DFT results

At the rigid-ion Morse (force field) level, Ge1 O4 Zr1 (No. 125) (-1% biaxial strain in the (001) plane) shows a strain energy per atom of 3.571 meV per atom and a mean in-plane stress (negative in compression) of -5.630 GPa.
At the PBEsol level, Ba2ZnF6 (barium zinc fluoride) (No. 139) (-3% biaxial strain in the (110) plane, other dimensions held) shows a strain energy per atom of 14.84 meV per atom and a mean in-plane stress (negative in compression) of -4.992 GPa.
At the PET-MAD-S 1.6 (machine-learned potential) level, zincblende ZnSe (+2.4% shear strain between [110] and [001]) shows a strain energy per atom of 1.638 meV per atom and a τ of 0.968 GPa.
At the rev-vdW-DF2 level, GeC (P63/mmc) (-3.6% uniaxial strain along [0001]) shows a strain energy per atom of 2.815 meV per atom and a uniaxial stress (tension positive) of -1.341 GPa.
According to MACE-MPA-0 (machine-learned potential), Cu2 Hg1 O4 Si1 (No. 31) (-2.25% uniaxial strain along [010], other dimensions held) has a strain energy per atom of 1.606 meV per atom and a uniaxial stress (tension positive) of -1.885 GPa.
According to r2SCAN, O6 Si2 Sn1 (No. 21) (+1.2% biaxial strain in the (001) plane) has a strain energy per atom of 1.224 meV per atom and a mean in-plane stress (negative in compression) of 1.156 GPa.
According to PET-OMAD-S (machine-learned potential), ZrNbGa intermetallic (No. 139) (+2% uniaxial strain along [110]) has a strain energy per atom of 4.551 meV per atom and a uniaxial stress (tension positive) of 3.852 GPa.
At the EAM (force field) level, MgAu5Ag2 (I4/mmm) (-0.75% biaxial strain in the (100) plane) shows a strain energy per atom of 0.426 meV per atom and a mean in-plane stress (negative in compression) of -0.559 GPa.
At the r2SCAN level, La3YLu2O9 (P3m1) (-3% biaxial strain in the (10-10) plane, other dimensions held) shows a strain energy per atom of 27.25 meV per atom and a mean in-plane stress (negative in compression) of -10.00 GPa.
At the r2SCAN level, S6 Se2 Sn3 Ti1 (No. 5) (+1.6% biaxial strain in the (100) plane) shows a strain energy per atom of 2.165 meV per atom and a mean in-plane stress (negative in compression) of 0.954 GPa.
According to PBEsol, RuIrNi3Al5 intermetallic (No. 99) (+1% biaxial strain in the (001) plane) (remark: doubtful) has a strain energy per atom of 2.018 meV per atom.
According to PET-OMat-S (machine-learned potential), Sr2VGeO6 (Fm-3m) (+0.75% shear strain between [001] and [110]) has a strain energy per atom of -2.882 meV per atom and a τ of 0.649 GPa.
According to r2SCAN+D3(BJ), C3H5N9 (P-1) (+2% biaxial strain in the (001) plane) has a strain energy per atom of 0.970 meV per atom and a mean in-plane stress (negative in compression) of 0.787 GPa.
According to BEEF-vdW, Hg1 S2 Te3 Zn4 (No. 160) (+0.5% biaxial strain in the (0001) plane) has a strain energy per atom of 0.226 meV per atom and a mean in-plane stress (negative in compression) of 0.391 GPa.
According to PET-OMat-S+D3(BJ) (machine-learned potential), In3Ga5Se5S3 (P3m1) (+1.5% biaxial strain in the (0001) plane) has a strain energy per atom of 3.520 meV per atom and a mean in-plane stress (negative in compression) of 1.467 GPa.
According to SevenNet-l3i5 (machine-learned potential), Ru3CoAgAl4 intermetallic (No. 42) (+2.4% biaxial strain in the (001) plane) has a strain energy per atom of 8.362 meV per atom and a mean in-plane stress (negative in compression) of 3.991 GPa.
At the PET-OMAD-S (machine-learned potential) level, Mg4SSe3 (Amm2) (+3.6% biaxial strain in the (001) plane, other dimensions held) shows a strain energy per atom of 19.01 meV per atom and a mean in-plane stress (negative in compression) of 3.133 GPa.
At the PET-OMat-S (machine-learned potential) level, V3Mn4Si (vanadium manganese silicide) (No. 166) (-1% uniaxial strain along [1-100]) shows a strain energy per atom of 1.126 meV per atom and a uniaxial stress (tension positive) of -3.094 GPa.
According to PET-OMat-S (machine-learned potential), In3Al2P2Sb3 (R3m) (+1.2% uniaxial strain along [1-100]) has a strain energy per atom of 0.911 meV per atom and a uniaxial stress (tension positive) of 0.798 GPa.
At the PET-OMAD-S (machine-learned potential) level, H2 Lu1 O2 S2 Y1 (No. 6) (+1.2% biaxial strain in the (001) plane) shows a strain energy per atom of 1.526 meV per atom and a mean in-plane stress (negative in compression) of 1.329 GPa.
At the PET-OMat-S (machine-learned potential) level, RePd6Au2 intermetallic (No. 12) (+1% biaxial strain in the (010) plane) shows a strain energy per atom of 1.609 meV per atom and a mean in-plane stress (negative in compression) of 1.625 GPa.
According to r2SCAN, Ag2 S1 Sn1 Te3 Zn1 (No. 8) (-2% biaxial strain in the (001) plane) has a strain energy per atom of 3.740 meV per atom and a mean in-plane stress (negative in compression) of -1.014 GPa.
At the SevenNet-0 (machine-learned potential) level, Ca2OsBiO6 (R-3) (-2% biaxial strain in the (0001) plane) shows a strain energy per atom of 7.785 meV per atom and a mean in-plane stress (negative in compression) of -4.447 GPa.
At the r2SCAN level, NaBa4Ta3O12 (sodium barium tantalum oxide) (No. 229) (+1.5% shear strain between [110] and [001]) shows a strain energy per atom of 0.838 meV per atom and a τ of 1.261 GPa.